DFT results

| Crystal | Symmetry | Functional | Result |
|---|---|---|---|
| Ti4VO8 | P1 | hybrid DFT (HSE06) | sizes of the largest moments within atomic spheres (V) 1.90 μB; sizes of the largest moments within atomic spheres (Ti) 0.72 μB |
| PdNaF6 | R-3 | hybrid DFT (HSE06) | sizes of the largest moments within atomic spheres (Pd) 0.45 μB |
| CrBr2Cl | C2/m | hybrid DFT (HSE06) | sizes of the largest moments within atomic spheres (Cr) 2.82 μB |
| RbCeC2O6 | C2/c | hybrid DFT (HSE06) | sizes of the largest moments within atomic spheres (Ce) 0.95 μB |
| RhNiLa2O6 | C2/m | hybrid DFT (HSE06) | sizes of the largest moments within atomic spheres (Ni) 1.70 μB; sizes of the largest moments within atomic spheres (Rh) 0.64 μB; sizes of the largest moments within atomic spheres (O) 0.10 μB |
| Ba7IrB6O18 | R-3 | hybrid DFT (HSE06) | sizes of the largest moments within atomic spheres (Ir) 0.52 μB |
| Mn3TeO8 | P1 | hybrid DFT (HSE06) | sizes of the largest moments within atomic spheres (Mn) 3.31 μB |
| TiCaBaF7 | P2_1/c | hybrid DFT (HSE06) | sizes of the largest moments within atomic spheres (Ti) 0.70 μB |
| Mn2ZnCs3Cl9 | R3m | hybrid DFT (HSE06) | sizes of the largest moments within atomic spheres (Mn) 4.48 μB |
| Cu3YSr2O7 | Pmmm | hybrid DFT (HSE06) | sizes of the largest moments within atomic spheres (Cu) 0.68 μB |
| NiCd2Rb3F9 | P-3m1 | hybrid DFT (HSE06) | sizes of the largest moments within atomic spheres (Ni) 1.76 μB |
| MnRbBr2Cl | R-3m | hybrid DFT (HSE06) | sizes of the largest moments within atomic spheres (Mn) 4.53 μB |